DFT results

* θ-Al<sub>2</sub>O<sub>3</sub>, (N<sub>O</sub>–N<sub>O</sub>) defect complex, charge +1, spin 1/2, on the O site with 3 Al at a mean 1.79 Å and the O site with 3 Al at a mean 1.79 Å, about C2h symmetry, nucleus: O with 3 Al at 1.75 to 1.89 Å, 2.98 Å from the atom with the most spin, mean of 4 alike: r2SCAN on HSE06 geometries (remark: this charge is never the stable one) oxygen-17 quadrupole coupling constant (QCC) 4.18 MHz, ∫(ρ↑ − ρ↓) dV over the atom's Voronoi cell 0.012 electrons
* o-HfO<sub>2</sub> (Pca2<sub>1</sub>), In<sub>Hf</sub> center, charge -2, spin 1/2, about C1 symmetry, nucleus: O with 3 Hf at 2.08 to 2.17 Å, 2.53 Å from the atom with the most spin: PBEsol on HSE06 geometries (remark: this charge is never the stable one; the electron may be partly the host's own; the sign means little, as η is near 1) oxygen-17 quadrupole coupling constant (QCC) -1.30 MHz
* HfZrO<sub>4</sub> (Pc), (O<sub>i</sub>–W<sub>Hf</sub>) defect complex, polar orthorhombic phase, Hf and Zr in alternate (001) planes, charge +1, spin 1/2, about C1 symmetry, nucleus: O with 1 W at 1.95 Å, 1 O at 1.97 Å and 2 Zr at 2.31 to 2.53 Å, part of the defect and with the most spin: r2SCAN on HSE06 geometries (remark: this charge is never the stable one) oxygen-17 quadrupole coupling constant (QCC) -6.26 MHz, ∫(ρ↑ − ρ↓) dV over the atom's Voronoi cell 0.564 electrons